We ran rev-vdW-DF2//r2SCAN+rVV10 on the reaction O-AlMe(OiPr)* + N2O → O-Al(OMe)(OiPr)* + N2 (oxidant's insertion; following O-H* + AlMe2(OiPr) → O-AlMe(OiPr)* + CH4; the grafted Al is bonded to one O and one OH of the surface) on hydroxylated α-cristobalite SiO2(101) (single silanols, 4.9 OH/nm²) (1.63 nm² cell) (remark: not checked against measurements) and found that its adsorption energy E_ads of the reactant (negative = exothermic) is -0.25 eV, its ΔE from infinitely separated reactants to infinitely separated products is -2.92 eV, its reaction energy from isolated reactants to adsorbed products (before desorption) is -3.06 eV and its energy of desorption of the volatile reaction product is 0.13 eV. We ran rev-vdW-DF2//r2SCAN+rVV10 on the etch step CF3I(g) → CF3 (on 1 Si) + I (on 1 Si) (CF3I breaking its C-I bond) on bare Si(100), with buckled dimers (p(2×2)) (1.18 nm² cell) (remark: not checked against measurements) and found that its adsorption energy E_ads before reaction (negative = exothermic) is -0.73 eV, its product energy minus the sum of the isolated reactant energies is -2.98 eV and its energy of the same dissociation relative to the separated reactants, product in its lowest-energy structure found even if bonded otherwise than in the equation is -3.33 eV.